We ran transition-state theory on RPBE//r2SCAN+rVV10 on the reaction O-H* + AlMe2(OiPr) → O-AlMe(OiPr)* + CH4 (first ligand exchange) on hydroxylated β-Ga₂O₃(010) with 5.8 terminal and 5.8 bridging OH/nm² (surface cell area 1.37 nm²) (remark: r2SCAN+rVV10 missed its lab check on barriers) and found that its log₁₀ of the first-order rate constant for reaction from the adsorbed state, in s⁻¹, at 100 °C is 4.3, its log₁₀ of the first-order rate constant for reaction from the adsorbed state, in s⁻¹, at 200 °C is 5.9, its log₁₀ of the first-order rate constant for reaction from the adsorbed state, in s⁻¹, at 300 °C is 6.9 and its log₁₀ of the first-order rate constant for reaction from the adsorbed state, in s⁻¹, at 400 °C is 7.7.
When the reaction C2H4(g) → C2H4* (addition to dangling bonds; one C atom bonds to each site) at the two atoms of one dimer (bare Si and bare Si) on Si(001) 2x1 (rest of the surface covered with Cl) (2.36 nm² surface cell) is calculated with transition-state theory on HSE06-D3(BJ)//r2SCAN+rVV10 (remark: r2SCAN+rVV10 missed its lab check on barriers), the log10 of the first-order rate constant in s⁻¹ for barrier crossing from the adsorbed state at 400 °C is 12.0, the log10 of the first-order rate constant in s⁻¹ for barrier crossing from the adsorbed state at 600 °C is 12.1, the log10 of the first-order rate constant in s⁻¹ for barrier crossing from the adsorbed state at 800 °C is 12.1 and the log10 of the first-order rate constant in s⁻¹ for barrier crossing from the adsorbed state at 1000 °C is 12.2.
We ran transition-state theory on ωB97M-V//r2SCAN+rVV10 on the reaction O-H* + SiCl4 → O-SiCl3* + HCl (first ligand exchange) on amorphous SiO₂ surface bearing 4.1 OH groups per nm² (surface cell area 1.45 nm²) (remark: r2SCAN+rVV10 missed its lab check on barriers; one patch of a glass that a learned potential made) and found that its log₁₀ of the first-order rate constant for reaction from the adsorbed state, in s⁻¹, at 300 °C is 0.7 and its log₁₀ of the first-order rate constant for reaction from the adsorbed state, in s⁻¹, at 400 °C is 2.2.
When the etch step *OH + *OH → *O + H2O(g) (H2O forming from OH and a neighbouring OH; once the site has reacted with 2 HBr) on bare m-HfO₂(001) surface (surface unit cell of 1.06 nm²) is calculated with transition-state theory on rev-vdW-DF2//r2SCAN+rVV10 (remark: not checked against measurements; the initial surface may have a lower form; the products lie above the transition state; the surface is metastable, as it has a lower form), the log10 of the rate constant for crossing the barrier (in s⁻¹) at 25 °C is -7.6, the log10 of the rate constant for crossing the barrier (in s⁻¹) at 250 °C is 1.2 and the log10 of the rate constant for crossing the barrier (in s⁻¹) at 600 °C is 5.9.
We ran transition-state theory on ωB97M-V//r2SCAN+rVV10 on the reaction Ga(C2H5)3(g) + H* → Ga(C2H5)2* + C2H6(g) (exchange with a surface group; the molecule's C atom bonds to the surface group's H atom, and the rest of the molecule stays on the surface) at a surface P atom on H-covered InP(001)-2×2 (one hydrogen atom per dimer, 1.39 nm² surface cell) (remark: not checked against measurements) and found that its log₁₀ of the first-order rate constant for reaction from the adsorbed state, in s⁻¹, at 400 °C is 3.8, its log₁₀ of the first-order rate constant for reaction from the adsorbed state, in s⁻¹, at 550 °C is 5.4 and its log₁₀ of the first-order rate constant for reaction from the adsorbed state, in s⁻¹, at 700 °C is 6.5.
We ran transition-state theory on HSE06-D3(BJ)//r2SCAN+rVV10 on the reaction AsH2C(CH3)3(g) → AsHC(CH3)3* + H* (dissociative adsorption; AsHC(CH3)3 goes to the Si atom and H to the Ge atom) at the two atoms of one dimer (bare Si and bare Ge) on clean Si(001)-2×1 (2.36 nm² cell) (remark: r2SCAN+rVV10 missed its lab check on barriers) and found that its log₁₀ of the first-order rate constant for reaction from the adsorbed state, in s⁻¹, at 400 °C is 7.0, its log₁₀ of the first-order rate constant for reaction from the adsorbed state, in s⁻¹, at 600 °C is 8.3, its log₁₀ of the first-order rate constant for reaction from the adsorbed state, in s⁻¹, at 800 °C is 9.1 and its log₁₀ of the first-order rate constant for reaction from the adsorbed state, in s⁻¹, at 1000 °C is 9.7.
When the reaction O-H* + O-ZnEt* → (O)2Zn* + C2H6 (later ligand exchange; following O-H* + ZnEt2 → O-ZnEt* + C2H6; the grafted Zn is bonded to one O and two OH of the surface) on hydroxylated α-Al2O3(0001), with 15.3 bridging OH per nm² (1.37 nm² cell) is calculated with transition-state theory on rev-vdW-DF2//r2SCAN+rVV10 (remark: r2SCAN+rVV10 missed its lab check on barriers), the log10 of the rate constant in s⁻¹ at 100 °C is -5.7, the log10 of the rate constant in s⁻¹ at 200 °C is -1.8, the log10 of the rate constant in s⁻¹ at 300 °C is 0.7 and the log10 of the rate constant in s⁻¹ at 400 °C is 2.5.
When the reaction O-H* + (O)2Zr(NMe2)2* → (O)3Zr(NMe2)* + HNMe2 (later ligand exchange; following O-H* + Zr(NMe2)4 → O-Zr(NMe2)3* + HNMe2 and then O-H* + O-Zr(NMe2)3* → (O)2Zr(NMe2)2* + HNMe2; the grafted Zr is bonded to four O of the surface) on monoclinic ZrO₂(-111) with a bridging hydroxyl coverage of 4.5 OH/nm² (surface cell area 1.33 nm²) is calculated with transition-state theory on HSE06-D3(BJ)//r2SCAN+rVV10 (remark: r2SCAN+rVV10 missed its lab check on barriers; may be largely strain; the products lie above the transition state), the log10(k/s⁻¹) from an intermediate at 100 °C is 4.4, the log10(k/s⁻¹) from an intermediate at 200 °C is 6.1, the log10(k/s⁻¹) from an intermediate at 300 °C is 7.2 and the log10(k/s⁻¹) from an intermediate at 400 °C is 8.0.
We ran transition-state theory on rev-vdW-DF2//r2SCAN+rVV10 on the reaction Et* + H* → C2H6 (ligand's removal by adsorbed hydrogen; following C2H6 → Et* + H*) on clean (110) surface of Mo (surface cell area 1.12 nm²) (remark: not checked against measurements) and found that its log10 of the rate constant in s⁻¹ at 100 °C is -5.2, its log10 of the rate constant in s⁻¹ at 200 °C is -1.1, its log10 of the rate constant in s⁻¹ at 300 °C is 1.6 and its log10 of the rate constant in s⁻¹ at 400 °C is 3.5.
When the reaction O-Ga(NMe2)2* + H2O → O-Ga(NMe2)(OH)* + HNMe2 (co-reactant's ligand exchange; following O-H* + Ga(NMe2)3 → O-Ga(NMe2)2* + HNMe2; the grafted Ga is bonded to one O and one OH of the surface) on amorphous InGaZnO₄ surface bearing 6.9 OH groups per nm² (surface cell area 1.16 nm²) is calculated with transition-state theory on HSE06-D3(BJ)//r2SCAN+rVV10 (remark: r2SCAN+rVV10 missed its lab check on barriers; a higher saddle may lie on the way; a lower path may exist; one patch of a glass that a learned potential made), the log₁₀ of the first-order rate constant for reaction from the adsorbed state, in s⁻¹, at 300 °C is 6.9 and the log₁₀ of the first-order rate constant for reaction from the adsorbed state, in s⁻¹, at 400 °C is 7.7.
We ran transition-state theory on rev-vdW-DF2//r2SCAN+rVV10 on the etch step (*Ge)2(*GeH)Ge(OH) + HCl(g) → (*Ge)2(*GeH)GeCl + H2O(g) (HCl replacing OH) on Ge(100)-(2×1), with one OH and one H on each dimer, and every OH on the same side of the row (at the Ge that starts bonded to O at 1.80, Ge at 2.44, Ge at 2.45 and Ge at 2.52 Å, whose 1.80 Å bond breaks, 1.28 nm² cell) (remark: r2SCAN+rVV10 missed its lab check on barriers; a higher saddle may lie on the way; the saddle covers only a later part of the step) and found that its log₁₀[k(25 °C)/s⁻¹] for crossing the barrier from the path's starting point is 11.3 and its log₁₀[k(250 °C)/s⁻¹] for crossing the barrier from the path's starting point is 12.0.
When the etch step *PtCl3 + *Cl → PtCl4(g) (the Pt is an adatom, and takes Cl from the terrace) on Pt(111) with 3.7 Cl/nm² on the terrace (surface unit cell of 1.07 nm²) is calculated with transition-state theory on RPBE//r2SCAN+rVV10 (remark: not checked against measurements; a higher saddle may lie on the way; its electronic state is in doubt; the products lie above the transition state), the log10 of the rate constant for crossing the barrier (in s⁻¹) at 25 °C is 4.7, the log10 of the rate constant for crossing the barrier (in s⁻¹) at 250 °C is 8.1 and the log10 of the rate constant for crossing the barrier (in s⁻¹) at 600 °C is 10.0.
We ran transition-state theory on rev-vdW-DF2//r2SCAN+rVV10 on the reaction Ga (second layer) + Si (top layer) → Ga (top layer) + Si (second layer) (direct exchange between the top two layers; the two bonded atoms swap places directly, with no adatom or vacancy to help) on clean Si(001)-2×1 with −3.0% in-plane biaxial strain (surface cell area 2.22 nm²) (remark: not checked against measurements) and found that its log10(k/s⁻¹) from an intermediate at 400 °C is 8.0, its log10(k/s⁻¹) from an intermediate at 600 °C is 9.3, its log10(k/s⁻¹) from an intermediate at 800 °C is 10.0 and its log10(k/s⁻¹) from an intermediate at 1000 °C is 10.6.
When the etch step (*N)SiF3 + HF(g) + NH3(g) → *NH + NH3(g) + SiF4(g) (HF breaking the last Si-N back bond, with NH3 as the proton's relay; once the site has reacted with 2 HF) on OH/NH-terminated β-Si₃N₄(0001) (6.0 OH/nm², 6.0 NH/nm²) (1.50 nm² supercell) is calculated with transition-state theory on r2SCAN+rVV10 (remark: this method missed its lab check on barriers; a lower adsorbed state, with the proton already passed, may exist; a proton is already shared or passed in the adsorbed state; the surface is metastable, as it has a lower form), the base-10 logarithm of the first-order rate constant in s⁻¹ for reaction of the adsorbed reactant at 25 °C is -6.6, the base-10 logarithm of the first-order rate constant in s⁻¹ for reaction of the adsorbed reactant at 250 °C is 1.5 and the base-10 logarithm of the first-order rate constant in s⁻¹ for reaction of the adsorbed reactant at 600 °C is 5.9.
When the reaction O-H* + AlMe2Cl → O-AlMeCl* + CH4 (first ligand exchange) on hydroxylated h-La₂O₃(0001) with 10.0 OH/nm² (surface cell area 1.20 nm²) is calculated with transition-state theory on HSE06-D3(BJ)//r2SCAN+rVV10 (remark: r2SCAN+rVV10 missed its lab check on barriers; a higher saddle may lie on the way; a lower path may exist), the log₁₀ of the first-order rate constant for reaction from the adsorbed state, in s⁻¹, at 100 °C is 0.4, the log₁₀ of the first-order rate constant for reaction from the adsorbed state, in s⁻¹, at 200 °C is 2.8, the log₁₀ of the first-order rate constant for reaction from the adsorbed state, in s⁻¹, at 300 °C is 4.5 and the log₁₀ of the first-order rate constant for reaction from the adsorbed state, in s⁻¹, at 400 °C is 5.6.
When the reaction Bi (adatom) + Sb (top layer) → Bi (top layer) + Sb (adatom) (an adatom's exchange into the top layer) on clean (110) face of GaSb (surface cell area 1.58 nm²) is calculated with transition-state theory on HSE06-D3(BJ)//r2SCAN+rVV10 (remark: not checked against measurements), the log10 of the rate constant in s⁻¹ at 400 °C is 5.5, the log10 of the rate constant in s⁻¹ at 550 °C is 6.8 and the log10 of the rate constant in s⁻¹ at 700 °C is 7.6.
When the ligand transfer Cl* + Zn(C2H5)2 → C2H5* + ZnCl(C2H5), which hands C2H5 to a top Co atom (originally bonded to 5 Cl) on CoCl₂ surface with (10-14) orientation (surface unit cell of 1.49 nm²) is calculated with transition-state theory on HSE06-D3(BJ)//r2SCAN+rVV10 (remark: r2SCAN+rVV10 missed its lab check on barriers; a lower path may exist; a spin crossing wasn't calculated; the products lie above the transition state), the log10 of the first-order rate constant in s⁻¹ for reaction of the adsorbed reactant at 150 °C is 3.7, the log10 of the first-order rate constant in s⁻¹ for reaction of the adsorbed reactant at 250 °C is 5.4 and the log10 of the first-order rate constant in s⁻¹ for reaction of the adsorbed reactant at 350 °C is 6.7.
We ran transition-state theory on RPBE//r2SCAN+rVV10 on the etch step (*NH)(*O)SiF2 + HF(g) + HF(g) → (*O)SiF3···*NH2 + HF(g) (HF adding across the Si-N back bond, with a second HF as the proton's relay; once the site has reacted with 1 HF) on amorphous Si2N2O with 1.7 NH2, 3.4 OH and 3.4 NH per nm² (at the Si that starts bonded to F at 1.58, F at 1.60, O at 1.62 and N at 1.68 Å, 1.18 nm² cell) (remark: r2SCAN+rVV10 missed its lab check on barriers; a higher saddle may lie on the way; its edge-sharing tetrahedra may be unusually reactive; one patch of a glass that a learned potential made; one site of one small amorphous model; the surface is metastable, as it has a lower form) and found that its base-10 logarithm of the first-order rate constant in s⁻¹ for reaction of the adsorbed reactant at 25 °C is -6.0, its base-10 logarithm of the first-order rate constant in s⁻¹ for reaction of the adsorbed reactant at 250 °C is 1.5 and its base-10 logarithm of the first-order rate constant in s⁻¹ for reaction of the adsorbed reactant at 600 °C is 5.4.
We ran transition-state theory on HSE06-D3(BJ)//r2SCAN+rVV10 on the reaction H* + H* → H2(g) (recombinative desorption) at neighbouring atoms of two dimers in one row (Ge-H and Ge-H) on otherwise clean Ge(001)-2×1 with one Sn atom at the other end of the first atom's dimer (surface cell area 2.56 nm²) (remark: r2SCAN+rVV10 missed its lab check on barriers) and found that its log10 of the rate constant in s⁻¹ at 300 °C is -0.4, its log10 of the rate constant in s⁻¹ at 400 °C is 1.6 and its log10 of the rate constant in s⁻¹ at 500 °C is 3.1.
We ran transition-state theory on rev-vdW-DF2//r2SCAN+rVV10 on the etch step Cl2(g) → 2 Cl (each on 1 Ir) (Cl2 breaking its Cl-Cl bond) on unpassivated IrO₂(110) surface (surface unit cell of 1.20 nm²) (remark: not checked against measurements; the saddle may be that of another motion) and found that its log10 of the first-order rate constant in s⁻¹ for reaction of the adsorbed reactant at 25 °C is 11.6, its log10 of the first-order rate constant in s⁻¹ for reaction of the adsorbed reactant at 250 °C is 11.9 and its log10 of the first-order rate constant in s⁻¹ for reaction of the adsorbed reactant at 600 °C is 12.0.
We ran transition-state theory on r2SCAN+rVV10 on the etch step *AlBr2 + *Br → AlBr3(g) (the Al is an adatom, and takes Br from the terrace) on Al(111) with 0.9 Br/nm² on the terrace (surface unit cell of 1.10 nm²) (remark: not checked against measurements; the products lie above the transition state) and found that its log10 of the barrier-crossing rate constant in s⁻¹ from the initial state, 25 °C is 11.4, its log10 of the barrier-crossing rate constant in s⁻¹ from the initial state, 250 °C is 11.9 and its log10 of the barrier-crossing rate constant in s⁻¹ from the initial state, 600 °C is 12.2.
We ran transition-state theory on r2SCAN+rVV10 on the reaction H* + H* → H2(g) (recombinative desorption) at neighbouring atoms of two dimers in one row (Ge-H and Ge-H) on otherwise clean Ge(001)-2×1 with one Sb atom at the other end of the first atom's dimer (surface cell area 2.56 nm²) (remark: this method missed its lab check on barriers) and found that its log10 of the rate constant in s⁻¹ at 300 °C is -0.4, its log10 of the rate constant in s⁻¹ at 400 °C is 1.6 and its log10 of the rate constant in s⁻¹ at 500 °C is 3.1.
We ran transition-state theory on HSE06-D3(BJ)//r2SCAN+rVV10 on the reaction C (adatom) + Si (top layer) → C (top layer) + Si (adatom) (an adatom's exchange into the top layer) on clean Si0.75Ge0.25(001)-2×1, strained to the lattice of Si (−1.0%) (2.36 nm² cell) (remark: not checked against measurements; one random arrangement of the alloy) and found that its log10 of the rate constant in s⁻¹ at 400 °C is 5.9, its log10 of the rate constant in s⁻¹ at 600 °C is 7.6, its log10 of the rate constant in s⁻¹ at 800 °C is 8.6 and its log10 of the rate constant in s⁻¹ at 1000 °C is 9.3.
When the reaction C2H5* → H* + C2H4(g) (β-hydride elimination; the group's β H atom goes to the Si atom that bore the alkyl) at two neighbouring atoms of a step's edge (Si-C2H5 and Si-H) on otherwise hydrogen-terminated 4H-SiC(000-1) surface with steps one bilayer high (surface cell area 2.62 nm²) is calculated with transition-state theory on HSE06-D3(BJ)//r2SCAN+rVV10 (remark: not checked against measurements), the log10 of the rate constant in s⁻¹ at 1100 °C is 1.5, the log10 of the rate constant in s⁻¹ at 1350 °C is 3.4 and the log10 of the rate constant in s⁻¹ at 1600 °C is 4.8.